First-principles data

We ran DFT-r2SCAN on a Te-on-Ga substitution (TeGa) in non-crystalline InGaZnO$_4$ (mean over sites, Fermi level at the valence band's top, against trigonal Te and α-Ga) (remark: the same calculation in HSE06 failed its lab check; a learned potential made the glass; only 3 of 6 sites gave a value) and found that its formation energy in charge state 0 is 4.64 eV.
When non-crystalline Si60C22N18 (at.%, 2.381 g/cm3) is calculated with r2SCAN+rVV10 (remark: a learned potential made the glass), the elastic modulus (E) is 149.625 GPa, the mean bond distance is 1.994 Å, the formation energy E_f is -0.069 eV/atom and the mean normal stress (positive in compression) is -6.263 GPa.
We ran r2SCAN+rVV10 on non-crystalline B0.66Zr0.16Al0.13Si0.05O0.836N0.513 (remark: a learned potential made the glass) and found that its longitudinal sound velocity is 6.54 km/s and its S-wave velocity is 3.47 km/s.
We ran r2SCAN with HSE06's shift on non-crystalline (ZrO2)0.585(Ta2O5)0.152(SiO2)0.195(Y2O3)0.067 (remark: a learned potential made the glass) and found that its calculated Tauc bandgap E_g is 5.052 eV and its refractive index at 633 nm is 2.034.
We ran r2SCAN+rVV10 on amorphous Ge29Sb18S53 (remark: a learned potential made the glass; its conductivities tend to be high) and found that its k_min(300 K) in the Cahill-Pohl model is 0.39 W m⁻¹ K⁻¹, its high-temperature minimum thermal conductivity (Cahill model) is 0.40 W m⁻¹ K⁻¹, its longitudinal sound velocity is 2.96 km/s and its S-wave velocity is 1.65 km/s.
We ran r2SCAN+rVV10 on non-crystalline (In2O3)0.379(ZnO)0.621 (remark: a learned potential made the glass) and found that its k_min(300 K) in the Cahill-Pohl model is 0.88 W m⁻¹ K⁻¹, its high-temperature minimum thermal conductivity (Cahill model) is 0.97 W m⁻¹ K⁻¹, its longitudinal sound velocity is 4.81 km/s and its S-wave velocity is 2.40 km/s.
We ran r2SCAN+rVV10 on non-crystalline Ag19Ge43Te38 (at.%) (remark: a learned potential made the glass) and found that its harmonic specific heat at 100 K is 0.194 kJ/(kg K), its harmonic specific heat at 150 K is 0.220 kJ/(kg K), its harmonic specific heat at 200 K is 0.232 kJ/(kg K), its harmonic specific heat at 250 K is 0.238 kJ/(kg K), its harmonic specific heat at 300 K is 0.241 kJ/(kg K) and its harmonic specific heat at 400 K is 0.244 kJ/(kg K).
We ran r2SCAN+rVV10 on non-crystalline (Al2O3)0.399(SrO)0.601 (remark: a learned potential made the glass) and found that its k_min(300 K) in the Cahill-Pohl model is 0.94 W m⁻¹ K⁻¹, its high-temperature minimum thermal conductivity (Cahill model) is 1.1 W m⁻¹ K⁻¹, its longitudinal sound velocity is 5.50 km/s and its S-wave velocity is 2.96 km/s.